Simulation summary

crystal & space group & method & result \\
\hline
Y$_4$PdPt$_2$ & R$\bar{3}$m, rhombohedral & r2SCAN & PDOS(E$_F$) of yttrium 4d orbitals per eV per atom of Y 0.79; PDOS(E$_F$) of palladium 4d orbitals per eV per atom of Pd 0.29; PDOS(E$_F$) of platinum 5d orbitals per eV per atom of Pt 0.23 \\
InAlTeO$_6$ & P$\bar{3}$1c, trigonal & r2SCAN & average Bader charge of In 2.09 e; average Bader charge of Al 2.59 e; average Bader charge of Te 3.47 e; average Bader charge of O -1.36 e \\
Hf$_4$MnGa$_3$ & Pmm2, orthorhombic & r2SCAN & PDOS(E$_F$) of hafnium 5d orbitals per eV per atom of Hf 0.81; PDOS(E$_F$) of manganese 3d orbitals per eV per atom of Mn 0.56; PDOS(E$_F$) of gallium 4s orbitals per eV per atom of Ga 0.008; PDOS(E$_F$) of gallium 4p orbitals per eV per atom of Ga 0.19 \\
K$_3$LaEr$_2$Se$_6$ & C2/m, monoclinic & r2SCAN+rVV10 & average QTAIM atomic volume of K 21.4 Å³; average QTAIM atomic volume of La 21.8 Å³; average QTAIM atomic volume of Er 15.9 Å³; average QTAIM atomic volume of Se 38.8 Å³ \\